Task: estimate the revPBE+D3(BJ) result for PbSi2N4 [Cc].
Answer: reciprocal of the direction-averaged inverse hole effective mass 1.264 m0

Task: estimate the GGA-PBEsol result for ZrGeSi2O8 [C2/m] (at 8 GPa).
Answer: reciprocal of the direction-averaged inverse hole effective mass 1.458 m0

Q: What does GGA-PBEsol give for tetragonal WTeMo2O12 [P4] (-2.25% biaxial (100) strain at constant perpendicular cell length) (remark: doubtful)?
A: The reciprocal of the direction-averaged inverse hole effective mass is 1.774 m0.

Q: What does MS2 give for monoclinic Ga2AlAs3 [Cm]?
A: The reciprocal of the direction-averaged inverse hole effective mass is 0.167 m0.

Q: What does GGA-PBE give for rhombohedral AlBN2 [R3m] (biaxially strained by -1% in the (0001) plane) (remark: doubtful)?
A: The reciprocal of the direction-averaged inverse hole effective mass is 0.719 m0.

Task: estimate the r2SCAN+rVV10 result for trigonal Mg3SSeTe [P3m1] ([11-20] axis strained uniaxially by -0.5%).
Answer: reciprocal of the direction-averaged inverse hole effective mass 0.512 m0

Task: estimate the PBE+SOC result for CaCl2-type CaBr2 [Pnnm] (+2.4% biaxial strain in the (100) plane).
Answer: reciprocal of the direction-averaged inverse hole effective mass 0.816 m0

Task: estimate the GGA-PBEsol result for Pb2HfTiO6 [R3m].
Answer: reciprocal of the direction-averaged inverse hole effective mass 0.616 m0, G_VRH 37.36 GPa, isotropic Young's modulus in the Voigt–Reuss–Hill (VRH) scheme 102.9 GPa and E − E(Amm2) -3.10 meV per atom

Q: What does GGA-PBEsol give for tetragonal ordered Sn0.1Si0.4Ge0.5 [I-4] ([100] axis strained uniaxially by +1%)?
A: The reciprocal of the direction-averaged inverse hole effective mass is 0.119 m0, the energy difference ΔE with respect to the unstrained lattice is 0.724 meV per atom and the uniaxial stress σ (positive in tension) is 1.063 GPa.

Task: estimate the r²SCAN result for AsGa4AlN6 [P3m1] (remark: doubtful: the gap is so narrow that the bands may be inverted).
Answer: reciprocal of the direction-averaged inverse hole effective mass 2.849 m0

Task: estimate the LDA result for trigonal MgSiN2 [P3m1] (remark: doubtful).
Answer: reciprocal of the direction-averaged inverse hole effective mass 0.984 m0

Task: estimate the GGA-PBE result for rhombohedral LiAsF6 [R-3] (+3% biaxial (10-10) strain at constant perpendicular cell length) (remark: doubtful).
Answer: reciprocal of the direction-averaged inverse hole effective mass 7.569 m0